manganese aluminum silicide MnAl2Si [P6_3/mmc], (10-10) surface plane | r²SCAN | surface energy 1.46 J/m²